Computed values

r2SCAN meta-GGA predicts that a single lutetium impurity atom in monoclinic ordered Ta2.5Nb0.5C2 (space group C2/m) has a dilute heat of solution of Lu of -0.23 eV, a solution energy of Lu at the solubility limit of 0.51 eV and a volume change per Lu solute atom of 5.1 Å³.

r2SCAN meta-GGA gives a single lutetium impurity atom in cubic ordered W0.75Mo0.25 (space group Fm-3m) a dilute heat of solution of Lu of 0.96 eV, a solution energy of Lu at the solubility limit of 0.96 eV, a volume change per Lu solute atom of 4.7 Å³ and a solute–vacancy binding energy of lutetium of 0.32 eV.

r2SCAN meta-GGA gives a single lutetium impurity atom in monoclinic Ta5HfC6 (space group C2/m) a dilute heat of solution of Lu of -1.84 eV, a solution energy of Lu at the solubility limit of 0.01 eV and a volume change per Lu solute atom of 2.0 Å³.